SiH₂Cl₂ on Ge(111) terminated by one H atom per surface Ge atom, molecular adsorbate, areal density 0.80 nm⁻²
functional: RPBE-D3//r2SCAN+rVV10
remark: not checked against measurements
ΔE_ads (negative means binding): -0.25 eV

monoclinic gallium(III) oxide, (N_O–Ca_Ga) defect complex, charge +3, spin 1/2, on the O site with 3 Ga at a mean 1.91 Å and the Ga site with 6 O at a mean 2.00 Å, about C1 symmetry, nucleus: N with 2 O at 1.33 to 1.36 Å and 1 Ga at 2.24 Å, part of the defect and with the most spin
functional: DFT-HSE06
isotropic part of the nitrogen-14 hyperfine tensor: 43.0 MHz
axial part b of the ¹⁴N hyperfine interaction (A∥ = a_iso + 2b): 38.7 MHz
¹⁴N NQCC: 4.50 MHz
nuclear quadrupole coupling asymmetry η: 0.38
∫(ρ↑ − ρ↓) dV over the atom's Voronoi cell: 0.641 electrons
atomic s spin population ρ_s (PAW sphere): 0.023 electrons

Al3Ti (space group I4/mmm), Ti on Al's site paired with interstitial Al, lowest such form found, D022 structure
functional: r2SCAN + dilute-defect thermodynamics
remark: not checked against measurements; uses lower magnetic states in which it wasn't relaxed
apparent activation energy of defect formation at 300 °C in the perfectly stoichiometric compound: 3.57 eV
E_f^eff (300 °C, 0.2 at.% excess Al): 4.57 eV
E_f^eff (300 °C, 0.2 at.% excess Ti): 2.57 eV

SiH2Cl2 adsorbed on GaN(0001), with three Cl for every four top Ga atoms, coverage 0.95 per nm², intact
functional: rev-vdW-DF2//r2SCAN+rVV10
remark: not checked against measurements; the slab has an unscreened polarization field
ΔE_ads (negative means binding): -0.27 eV

amorphous oxide of In and Ga in the atomic ratio 2:1, O atom (bonded to 2 In and 2 Ga; 3.75 Å from the defect) at an O vacancy holding two H (charge +2; as one H on metal and a hydroxyl; the missing O was bonded to 1 In and 2 Ga; nearest metals Ga at 1.8 Å, Ga at 2.0 Å, In at 2.6 Å, In at 3.3 Å and In at 3.3 Å)
functional: LAK on r2SCAN geometries
remark: such values missed their lab check; a learned potential made the glass; includes a lasting rearrangement of the glass
C_Q (e²qQ/h) of ¹⁷O: -2.78 MHz

the aqueous cleavage of the In-P bond of In(OH)2(H2O)-PH2 (a cluster model of InP) by OH⁻, 1 further explicit water, etchant at 1 mol/L, hydrolysis
functional: ωB97M-V/SMD//B3LYP-D4
remark: this method missed its lab check; includes the metal's uptake of water; the metal may hold too few waters; with so few waters the separated reactants lie too high, so the etchant seems too reactive
ΔE_elec of the reactant complex vs. separated reactants: -116.8 kJ/mol
electronic energy of the first transition state relative to the separated reactants (In-P breaks): -0.1 kJ/mol
electronic energy of the intermediate relative to the separated reactants (with the bond broken and no new group other than water on the metal): -6.8 kJ/mol
relative electronic energy of TS2 (H transfer, separated reactants as zero): 6.8 kJ/mol
electronic energy change from the isolated reactants to the product complex: -66.8 kJ/mol

bare, unpassivated (001) surface of the monoclinic polymorph of HfO₂, surface Hf atom (bonded to H and 6 O; 1.1 Å below the adsorbate-free surface's top heavy atom) beside reacted trisilylamine (split into H8NSi3 (on Hf and O) and H (on Hf)), adsorbate coverage of 0.95 per nm²
functional: PBEsol ΔSCF on r2SCAN+rVV10 geometries
remark: its lab check passed, but had no case like this; the surface is metastable, as it has a lower form; its calibration, in a metal, may not carry over; other products may be lower; less sure for a transition metal in a compound
Hf 4f7/2 BE (vs. E_vac of the adsorbate-free surface, one-point calibration to experiment): 21.75 eV

Pt migration along the fcc Ir Σ11 (113)[11̄0] symmetric tilt GB
functional: DFT-PBEsol
remark: the same calculation in r2SCAN missed its lab check
relative energy of substitutional Pt, referenced to the most stable Pt state there: 0.00 eV
energy of the Pt–vacancy pair on the Ir lattice sites above the Pt ground-state configuration there: 1.50 eV

the reaction NH* → H* + N* on Al/Co-terminated CoAl(110) precovered with 14.3 Al per nm², 0.91 nm² cell
functional: harmonic transition-state theory on optB88-vdW//rev-vdW-DF2
remark: the same calculation in rev-vdW-DF2 missed its lab check on clean surfaces' barriers; the surface itself rearranges
log10 of the reverse reaction rate per site in s⁻¹ at unit coverages and 300 °C: -3.7

reaction Ni(iPr-amd)2* → Ni(iPr-amd)* + iPr-amd* on Ni/Si-terminated NiSi(111) precovered with 1.3 N(CH3)2 per nm², 1.54 nm² cell, iPr-amd: N,N'-diisopropylacetamidinate
functional: r2SCAN+rVV10//rev-vdW-DF2
remark: the same calculation in rev-vdW-DF2 missed its lab check on clean surfaces' barriers; the surface itself rearranges; the layer rearranges into a higher form than its reference, and a lower one may exist; the clean surface was searched harder than the layer; DFT didn't follow the whole path; the clean surface's value is doubtful
ΔE_TS relative to the clean surface (gas-phase reference for both): 0.42 eV

amorphous oxide of Ga and Zn in the atomic ratio 1:1, O atom (bonded to 1 Ga and 3 Zn; 2.60 Å from the defect) at an O vacancy (charge 0; the missing O was bonded to 1 Ga and 3 Zn; nearest metals Zn at 1.4 Å, Zn at 1.8 Å, Zn at 2.1 Å, Ga at 2.2 Å and Ga at 3.5 Å)
functional: HSE06 on r2SCAN geometries
remark: such values missed their lab check; a learned potential made the glass; the sign means little, as η is near 1
C_Q (e²qQ/h) of ¹⁷O: 2.53 MHz

amorphous SiO₂ capped with amorphous Al₂O₃, Al atom (bonded to 1 H at 1.56 Å and 3 O at 1.72 to 1.83 Å; bonded to the added H; 0.5 Å into the amorphous SiO2 from the interface) at interstitial H (charge -1; 1.4 Å into the amorphous SiO2 from the interface) in a stack
functional: DFT-HSE06
remark: one small model of the interface
ground-state intrinsic atomic orbital (IAO) charge on the aluminum atom: 1.14 e

hydroxylated α-Al₂O₃(0001) with a bridging OH density of 15.3 nm⁻², band of the symmetric Si-O stretch of O bonded to C and Si (mixed with the skeletal bend at Si bonded to C and three O; the higher in wavenumber of 2 such; one mode per cell) at the reacting site after the step O-H* + SiPh(OMe)3 → O-SiPh(OMe)2* + MeOH, 1.4 nm² per periodic cell
functional: r2SCAN+rVV10
remark: not checked against measurements; the product may have lower forms
per-cell infrared absorption intensity for light polarized normal to the surface: 5.6 km/mol

Ge on Si's site near the interface of SiO2 on Si0.5Ge0.5(001) strained to Si, 3.0 Å into the amorphous SiO2 from interface 1, at a site bonded to 4 O, Fermi level at the VBM of Si0.5Ge0.5, against Ge and Si
functional: HISS
remark: one site in one model; not checked against measurements
formation energy, charge state 0: 3.96 eV

reaction Al(CH₃CH(CH₂)CH₃)I* → AlI* + CH₃CH(CH₂)CH₃* on Al-terminated D023-ZrAl₃(110)
functional: harmonic transition-state theory on r2SCAN+rVV10//rev-vdW-DF2
remark: the same calculation in rev-vdW-DF2 missed its lab check on barriers
log10 k_f(200 °C) in s⁻¹: 7.2
log10 k_f(300 °C) in s⁻¹: 8.1
log10 k_f(400 °C) in s⁻¹: 8.7
log10 of the reverse reaction rate per site in s⁻¹ at unit coverages and 300 °C: 11.7

Mo(110) with one threefold-site O atom per two top-layer Mo atoms (2×1 periodicity), Cl atom (bonded to W; Cl-W 2.29 Å) of intact adsorbed WCl5, adsorbate coverage of 0.89 per nm²
functional: PBEsol ΔSCF on r2SCAN+rVV10 geometries
remark: not checked against measurements; partly dissociated, with a bond stretched by over 18%; at best metastable, as a reacted form is lower
ΔBE(Cl 2p3/2) vs. Cl bonded to H in HCl(g) (adsorbate-free surface work function Φ added): -4.18 eV

CaMgSi₂O₆ (amorphous), reaction Ca-O + NH3 → Ca-NH2 + H-O of one molecule with one Ca-O bond, at one 2.38 Å bond picked for a low transition state, with the attacked Ca bonded to 5 O, and the leaving O to 1 Si and 3 Ca at angles of 112°, 118° and 136° to the bond, before the molecule comes
functional: r2SCAN+rVV10
remark: a learned potential made the glass
Bader charge on the attacked Ca atom: 1.66 e
net atomic charge of the leaving O from Bader analysis: -1.60 e

Zr-doped wurtzite Zn₀.₆₇Mg₀.₃₃O with Zr on 2.08% of cation sites and charge-compensating vacancies on 2.08% of cation sites, 0 GPa, one Zn₃₀Mg₁₆ZrO₄₈ quasirandom supercell, lowest of the unconstrained ferroelectric switching paths found, 48 formula units
functional: DFT (LDA)
remark: not checked against measurements
energy barrier to polarisation reversal, ΔE_b: 28.1 meV per formula unit

elementary step SiH₃CH₃* → SiH₂CH₃* + H* on the F-precovered (7.6 per nm²) Si-terminated PtSi(011) surface, axes b < a < c, slab cell with a surface area of 1.58 nm²
functional: optB88-vdW//rev-vdW-DF2
remark: the same calculation in rev-vdW-DF2 missed its lab check on clean surfaces' barriers; the surface itself rearranges; the layer rearranges into a lower form than its reference; it may split as it lands; the layer has a lower arrangement that the search missed; the saddle has no imaginary mode on a rigid slab; counts from the reactant's rearranged layer; the top may be too high, as its layer is in a higher form than the reactant's; may include a further rebuilding of the surface
reaction barrier measured from the adsorbed reactant: 0.74 eV

an O vacancy near the interface of nitrided SiO2 on the polar faces of 4H-SiC, 5.4 Å into the amorphous SiO2 from interface 2, the C face, (000-1), of 4H-SiC against nitrided SiO2, at a site bonded to 2 Si
functional: DFT-HSE06
remark: one site in one model; the carrier is trapped on other atoms nearby; its rebonding leaves an atom further out short of a bond; this method missed its lab check; includes rebonding
ΔQ = (Σ m_i ΔR_i²)^½ between charge states +1 and 0: 10.8 amu^½ Å

fluorinated monoclinic ZrO2(001), with 7.5 bridging F per nm², recoil ejection of ZrF2 from the surface, kick along the outward normal to the group ZrF2 as a whole with ligands that it shared with its neighbours, which has 4 Zr-O and 2 F-Zr bonds to the surface and whose Zr lies 1.14 Å below the highest atom, 1.07 nm² cell at 0 K
functional: PBEsol on r2SCAN geometries
remark: not checked against measurements
ΔE for removal of neutral ZrF₂ to infinity (all atoms frozen): 16.98 eV

ordered Hf₀.₅Zr₀.₅O₂ (space group Pc), (Y_Hf–Al_Hf) defect complex, polar orthorhombic phase, Hf and Zr in alternate (001) planes, charge -1, spin 1/2, about C1 symmetry, nucleus: Zr with 7 O at 2.02 to 2.33 Å, 2.33 Å from the atom with the most spin
functional: PBEsol on HSE06 geometries
remark: this charge is never the stable one
C_Q(⁹¹Zr): -39.4 MHz
∫(ρ↑ − ρ↓) dV over the atom's Voronoi cell: -0.006 electrons

rhombohedral LAO (space group R3̄c), (Hᵢ–Hf_Al) defect complex, charge 0, C1 symmetry, atom: the defect's H, with 1 Hf, 3 O and 2 La as neighbours
functional: DFT-r2SCAN
highest single-atom vibrational wavenumber with all other atoms frozen: 1623 cm^-1
middle principal Einstein frequency of the atom with the rest of the lattice held fixed: 1439 cm^-1
Einstein-oscillator wavenumber ν̃_E for one atom vibrating along its axis of smallest force constant in an otherwise rigid lattice: 1193 cm^-1

single Pt adatom on free-standing pristine monolayer 1H-WSe₂ under 4% biaxial tensile strain
functional: r2SCAN+rVV10
remark: not checked against measurements; the top is a crossing of two electronic states; a trap on the path costs more to leave; assumes that the spin changes freely
cross-layer diffusion barrier starting at the landing site: 1.00 eV